Computed values

We ran DFT (PBEsol) on Ca2SbPtN2 (#47) and found that its ΔE_f is -0.5 eV/atom.
When HfSr4Ge3O12 (#2) is calculated with DD-RSH-CAM, the theoretical band-gap energy is 5.6 eV.
When ReMnSrBa2O8 (#160) is calculated with DFT (r2SCAN), the mean density of states in a window of roughly ±0.4 eV centred on E_F is 0.344 states/eV per atom, the spin polarization near the Fermi level is 99.93 %, the Γ-point frequency of the computational cell's topmost phonon branch is 874.9 cm-1 and the largest local spin magnetic moment μ_spin is 1.960 Bohr magnetons.
We ran DFT (PBEsol) on TaRhNiCu intermetallic (#119) and found that its C13 is 206.6 GPa, its C33 is 346.8 GPa, its C44 is 119.4 GPa, its Voigt-Reuss-Hill Poisson ratio ν_VRH is 0.334, its longitudinal wave velocity of the polycrystalline aggregate is 5.314 km/s and its speed of sound (shear waves, polycrystal) is 2.656 km/s.
We ran DFT (PBEsol) on Sr3CaMg2 (P4/mmm) and found that its compression modulus is 18 GPa.
We ran rVV10+SOC on VS2 (P63mc) and found that its theoretical band-gap energy is 0.0 eV.
We ran PET-OMAD-S (machine-learned potential) on TiCoBi intermetallic (#216) and found that its volume per atom is 18 Å³/atom.
We ran DFT (PBEsol) on CuInAg intermetallic (#11) (fixed CuInSn cell) and found that its mean density of states in a window of roughly ±0.2 eV centred on E_F is 0.356 states/eV per atom, its polarization-averaged intraband plasma energy is 6.977 eV and its orientationally averaged ρλ figure of merit is 10.61 10⁻¹⁶ Ω m².
When AuAgCu2 intermetallic (#139) is calculated with hybrid DFT (HSE06), the mean density of states in a window of roughly ±0.2 eV centred on E_F is 0.236 states/eV per atom and the mean Fermi velocity ⟨v_F⟩ is 13.63 10⁵ m/s.
When In6AlN6Sb (R3m) is calculated with MACE-MPA-0 (machine-learned potential) (remark: without LO-TO splitting), the top zone-centre optical mode is 663 cm-1.
When TiTaVRh intermetallic (#216) is calculated with DFT (PBEsol) (remark: without LO-TO splitting), the top zone-centre optical mode is 258 cm-1.
When wurtzite ZnS ((10-10) biaxial strain, ε = +2%) is calculated with PBEsol+D3, the strain-induced change in total energy is 6.534 meV atom⁻¹ and the half-trace of the in-plane stress tensor (compression negative) is 2.748 GPa.